According to PBEsol on HSE06 geometries, Mg on Zr's site in monoclinic ZrO2 in P21/c (charge -1, spin 1/2, about C1 symmetry, nucleus: Zr with 7 O at 2.05 to 2.25 Å, 2.25 Å from the atom with the most spin) (remark: this charge is never the stable one; the isotropic part is numerically unsure by about 3 MHz; the isotropic part lacks core polarization) has an isotropic ⁹¹Zr hyperfine coupling a of 8.48 MHz.
According to DD-PBE0 on HSE06 geometries, the V$_\text{O}$-V$_\text{Hf}$ complex in ordered Hf$_{0.5}$Zr$_{0.5}$O$_2$ in Pc (polar orthorhombic phase, Hf and Zr in alternate (001) planes, charge -1, spin 1/2, on the O site with 2 Hf and 1 Zr at a mean 2.11 Å, about C1 symmetry, nucleus: Zr with 7 O at 2.04 to 2.29 Å, 2.1 Å from the atom with the most spin) (remark: this charge is never the stable one; the isotropic part is numerically unsure by about 3 MHz; the isotropic part lacks core polarization) has an isotropic ⁹¹Zr hyperfine coupling a of 12.8 MHz.